DFT results

scission of surface-bound C₂H₄ to 2 surface CH₂ on the silicon-terminated (112) facet of tetragonal WSi₂ / optB88-vdW//rev-vdW-DF2 (remark: not checked against measurements; the surface itself rearranges) / ΔrE for separately adsorbed species: 0.13 eV
*CHNH → *HCN + *H on RuAl(100) (Al-terminated) / rev-vdW-DF2 (remark: not checked against measurements) / ΔrE for separately adsorbed species: 0.34 eV
clean Si(001)-2×1, strained by −1.5% in its plane, reaction In (adatom) + Si (top layer) → In (top layer) + Si (adatom) (an adatom's exchange into the top layer), 2.29 nm² cell / RPBE//r²SCAN+rVV10 (remark: not checked against measurements) / reaction energy, E(products) − E(reactants): 1.05 eV
Ru(0001) (clean surface), reaction Ru(EtCp)(NC4H4) → C11H12NRu* + H* (by C-H scission; Ru(EtCp)(NC4H4) = (ethylcyclopentadienyl)(pyrrolyl)ruthenium) at a full inhibitor layer of acetic acid (bound by AcOH → C2H3O2* + ½ H2; 7.6 per nm²), less one molecule per cell,, surface cell area 1.57 nm² / rev-vdW-DF2//r²SCAN+rVV10 (remark: not checked against measurements) / E(adsorbed products) − E(separated reactants): 0.90 eV
the reaction HCHO* → HCO* + H* on Mo(111) / optB88-vdW//rev-vdW-DF2 (remark: not checked against measurements) / ΔrE for separately adsorbed species: 0.11 eV
the reaction Ta(CH3)* → Ta(CH2)* + H* on Si-terminated TaSi2(10-12) / r²SCAN+rVV10//rev-vdW-DF2 (remark: this method puts whole depositions too far uphill) / ΔrE for separately adsorbed species: 0.28 eV
a-HfO₂ (6.7 OH/nm²), reaction O-H* + HfCp2Cl2 → O-Hf(C5H5)2Cl* + HCl (HfCp2Cl2 = dichlorobis(cyclopentadienyl)hafnium) at a full inhibitor layer of aniline (bound by aniline + OH* → C6H6N* + H2O; 4.2 per nm²), less one molecule per cell,, surface cell area 1.19 nm² / r²SCAN+rVV10 (remark: not checked against measurements; a surface atom is drawn up, over an unknown barrier; one patch of a glass that a learned potential made) / ΔE_rxn (separated reactants → separated products): 1.68 eV
the reaction SiHCl* → SiH* + Cl* on Ni-terminated δ-Ni2Si(100) (axes b < a < c) / optB88-vdW//rev-vdW-DF2 (remark: not checked against measurements) / ΔrE for separately adsorbed species: -0.07 eV
amorphous SiO2 with one OH group to six Si (modelled as Si36O75H6), reaction Si-O + H2 → Si-H + H-O of one molecule with one Si-O bond, lowest found in a search over such bonds / r²SCAN+rVV10 (remark: this method missed its lab check on reaction energies; the glass is a bond-switching model) / net reaction energy E_rxn (reference: molecule in vacuum and empty glass matrix, negative values favorable): 0.58 eV
CCC* → C2* + C* on Ir(211) / RPBE//rev-vdW-DF2 (remark: not checked against measurements) / ΔrE for separately adsorbed species: -0.74 eV
reaction Ti(CH3NCH2)(N(CH3)2)Cl2* → Ti(N(CH3)2)Cl2* + CH3NCH2* on Al-terminated Al3Ti(110) / RPBE//rev-vdW-DF2 (remark: this method puts whole depositions too far uphill) / ΔrE for separately adsorbed species: 0.10 eV
a-SiO₂ (4.1 OH/nm²), reaction [C5H7O2]* + MoF6 → F* + [C5H7O2]MoF5* at a full inhibitor layer of acetylacetone (enol) (bound by Hacac → C5H7O2* + H*; 0.7 per nm²), surface cell area 1.45 nm² / r²SCAN+rVV10 (remark: not checked against measurements; a product has no bond to the surface, and might desorb; one patch of a glass that a learned potential made; other bonds change too; the slab has a lower form) / E(adsorbed products) − E(separated reactants): -0.89 eV
W(110) (clean surface), reaction Hhfac → C5HF6O2* + H* (by C-H scission; Hhfac = hexafluoroacetylacetone (enol)), surface cell area 1.13 nm² / RPBE//r²SCAN+rVV10 (remark: not checked against measurements) / E(adsorbed products) − E(separated reactants): -1.51 eV
amorphous SiBCN containing 8 atomic percent hydrogen (modeled as Si₂₈B₂₄N₅₄C₈H₁₀), reaction B-C + H2O → B-OH + H-C of one molecule with one B-C bond, search over bonds of this kind, lowest result / PBE0-D3(BJ) on r²SCAN+rVV10 geometries (remark: the same calculation in r2SCAN+rVV10 missed its lab check on reaction energies; the glass is a bond-switching model; this glass's gap and easiest reactions may be those of defects) / net reaction energy E_rxn (reference: molecule in vacuum and empty glass matrix, negative values favorable): -2.49 eV
reaction Mo((CH3)3CNH)((CH3)3CN)(NH)* → Mo((CH3)3CN)(NH)* + (CH3)3CNH* on Mo/N-terminated β-Mo2N(001) / rev-vdW-DF2 (remark: this method puts whole depositions too far uphill; the program warned about an electronic state) / ΔrE for separately adsorbed species: -0.04 eV
otherwise clean Si(111)-2×2 with adatoms, reaction CH3* + H* → CH4(g) (recombinative desorption) at an adatom and the nearest rest atom (Si-CH3 and Ge-H), 1.54 nm² supercell / HSE06-D3(BJ)//r²SCAN+rVV10 (remark: not checked against measurements) / ΔE_rxn (separated products): 1.20 eV / ΔE_rxn (adsorbed products, before desorption): 1.07 eV / product desorption energy: 0.12 eV
dissociation of adsorbed CH₂OH into adsorbed CHOH and adsorbed H on the Ru/Si-terminated (110) surface of CsCl-type RuSi / optB88-vdW//rev-vdW-DF2 (remark: not checked against measurements) / ΔrE for separately adsorbed species: 0.13 eV
AlH(CH₂CHCH₂)(ads) → AlH(ads) + CH₂CHCH₂(ads) on mixed-terminated (Al/Ir) IrAl(110) / r²SCAN+rVV10//rev-vdW-DF2 (remark: this method puts whole depositions too far uphill) / ΔrE for separately adsorbed species: -0.16 eV
the reaction SiN* → N* + Si* on Si-terminated PtSi(011) (axes b < a < c) / RPBE//rev-vdW-DF2 (remark: not checked against measurements; the surface itself rearranges) / ΔrE for separately adsorbed species: 0.92 eV
AlH₂(CH₃)(ads) → AlH₂(ads) + CH₃(ads) on mixed-terminated (Al/Ni) NiAl(110) / rev-vdW-DF2 (remark: this method puts whole depositions too far uphill) / ΔrE for separately adsorbed species: 0.72 eV
reaction cyclo[CH2CH2CH2CHCH]* → cyclo[CH2CH2CHCHCH]* + H* on N-terminated ε-TaN(10-11) / optB88-vdW//rev-vdW-DF2 (remark: not checked against measurements) / ΔrE for separately adsorbed species: -0.58 eV
the reaction CH2OH* → HCHO* + H* on Hf/N-terminated HfN(100) / optB88-vdW//rev-vdW-DF2 (remark: not checked against measurements; the program warned about an electronic state) / ΔrE for separately adsorbed species: -1.00 eV
Hf₂Si₂O₅N₂ glass, reaction Si-O + HF → Si-F + H-O of one molecule with one Si-O bond, at one 1.64 Å bond picked for a low transition state and for a low product, with the attacked Si bonded to 3 O and 1 N, and the leaving O to 1 Si and 2 Hf at angles of 90° and 138° to the bond / r²SCAN on r²SCAN+rVV10 geometries (remark: the same calculation in r2SCAN+rVV10 missed its lab check on reaction energies; a learned potential made the glass; other bonds change too; the search is unsure in glasses with a metal; the attacked bond doesn't fully break) / net reaction energy E_rxn (reference: molecule in vacuum and empty glass matrix, negative values favorable): -0.83 eV
HN(CH₃)₂* → N(CH₃)₂* + H* on the Si/Ti-terminated C54-TiSi₂(131) surface (lattice parameters a < b < c) / optB88-vdW//rev-vdW-DF2 (remark: not checked against measurements) / ΔrE for separately adsorbed species: 0.22 eV
reaction Al(hfac)(CH3)* → Al(hfac)* + CH3* on Rh(211), hfac: hexafluoroacetylacetonate / r²SCAN+rVV10//rev-vdW-DF2 (remark: this method puts whole depositions too far uphill; the slab's lower magnetic state isn't used) / ΔrE for separately adsorbed species: -0.42 eV
C₂H₄(a) → 2 CH₂(a) over Pt(111) / rev-vdW-DF2 (remark: not checked against measurements) / ΔrE for separately adsorbed species: 0.61 eV
Cu(111) (clean surface), reaction [C4H9N]H* + RuO4 → [C4H9N]ORuO2(OH)* at a full inhibitor layer of butylamine (bound by BuNH2 → C4H10N* + ½ H2; 6.1 per nm²), surface cell area 1.48 nm² / optB88-vdW//r²SCAN+rVV10 (remark: not checked against measurements) / E(adsorbed products) − E(separated reactants): -0.99 eV
elementary step Al(N(CH₃)₂)2F* → Al(N(CH₃)₂)2* + F* over the Al–Co-terminated (110) surface of CoAl / optB88-vdW//rev-vdW-DF2 (remark: this method puts whole depositions too far uphill) / ΔrE for separately adsorbed species: 0.96 eV
Zn₂SiO₄ glass, reaction Zn-O + H2O → Zn-OH + H-O of one molecule with one Zn-O bond, at one 2.09 Å bond picked for a low product, with the attacked Zn bonded to 4 O, and the leaving O to 1 Si and 2 Zn at angles of 97° and 137° to the bond / PBE0-D3(BJ) on r²SCAN+rVV10 geometries (remark: the same calculation in r2SCAN+rVV10 missed its lab check on reaction energies; a learned potential made the glass; other bonds change too; the search is unsure in glasses with a metal; includes a settling of the glass itself) / net reaction energy E_rxn (reference: molecule in vacuum and empty glass matrix, negative values favorable): -1.48 eV
CNH_ad → CN_ad + H_ad on RhSi(011) (MnP-type, Si-terminated, axes b < a < c) / RPBE//rev-vdW-DF2 (remark: not checked against measurements) / ΔrE for separately adsorbed species: -0.35 eV
phosphosilicate glass with one P to eight Si (modelled as Si32P4O74), reaction Si-O + NH3 → Si-NH2 + H-O of one molecule with one Si-O bond, at one 1.63 Å bond picked for a low transition state and for a low product, with the attacked Si bonded to 4 O, and the leaving O to 1 P and 1 Si at an angle of 155° to the bond / PBE0-D3(BJ) on r²SCAN+rVV10 geometries (remark: the same calculation in r2SCAN+rVV10 missed its lab check on reaction energies; the glass is a bond-switching model) / net reaction energy E_rxn (reference: molecule in vacuum and empty glass matrix, negative values favorable): -0.28 eV
dissociation of adsorbed Co(CH₂CHCH) into Co* and CH₂CHCH* on Co/Si-terminated CoSi(100) / RPBE//rev-vdW-DF2 (remark: this method puts whole depositions too far uphill) / ΔrE for separately adsorbed species: 0.54 eV